DFT results

formula	system	method	remark	result
(0001) surface of β-Si3N4 bearing 6.0 NH2 and 6.0 NH per square nanometer	band of the bend of NH bonded to Hf and Si (mixed with the symmetric N-C stretch of CH3 bonded to N; one mode per cell) at the reacting site after the step N-H* + Hf(NMe2)4 → N-Hf(NMe2)3* + HNMe2, cell area 1.5 nm²	r²SCAN+rVV10	not checked against measurements; the product may have lower forms	IR intensity per cell with the field normal to the surface 160 km/mol
hydroxylated α-Al2O3(0001), with 15.3 bridging OH per nm²	band of the bend of CH bonded to two C and Hf (mixed with the C-C stretch of CH bonded to two C and Hf; the highest in wavenumber of 8 such; one mode per cell) at the reacting site after the step O-H* + Hf(MeCp)2Me(OMe) → O-Hf(MeCp)2(OMe)* + CH4, 1.4 nm² cell	DFT (PBEsol)	not checked against measurements; the product may have lower forms	IR intensity per cell with the field normal to the surface 0.2 km/mol
Si(110), with one H on each top Si atom	band of the Si-H stretch of SiH bonded to three Si (12 modes per cell), 1.3 nm² cell	DFT (PBEsol)	not checked against measurements; rough, from few k-points	infrared intensity per cell, sum of the two in-plane polarizations 770 km/mol
amorphous SiO2 with 4.1 OH per nm²	band of the O-H stretch of OH bonded to Si (2 modes per cell) at the reacting site before the step O-H* + SiH2I2 → O-SiH2I* + HI, 1.5 nm² cell	r²SCAN+rVV10	not checked against measurements; one small patch, and a learned potential made the glass	IR intensity per cell with the field normal to the surface 65 km/mol
otherwise hydrogen-covered germanium (110) face	band of the Ge-H stretch of GeH bonded to three Ge (one mode per cell) at the reacting site before the step PH3(g) → PH2* + H* (at two bonded surface atoms (bare Ge and bare Ge)), cell area 1.4 nm²	rev-vdW-DF2	not checked against measurements	IR intensity per cell with the field normal to the surface 14 km/mol
hydroxylated (-111) face of monoclinic-phase HfO2 with singly coordinated OH at 2.3 nm⁻² and bridging OH at 2.3 nm⁻²	band of the bend of OH bonded to two Hf (the higher in wavenumber of 2 such; 2 modes per cell) at the reacting site before the step O-H* + HfCl4 → O-HfCl3* + HCl, cell area 1.3 nm²	r²SCAN+rVV10	not checked against measurements	IR intensity per cell with the field normal to the surface 2.2 km/mol
bare Ru(0001) surface	band of the antisymmetric deformation of CH3 bonded to C (2 modes per cell) at the reacting site after the step EtSH → SEt* + H* (EtSH dissociates at a bond to H), cell area 1.0 nm²	DFT (PBEsol)	not checked against measurements; the product may have lower forms	IR intensity per cell with the field normal to the surface 3.5 km/mol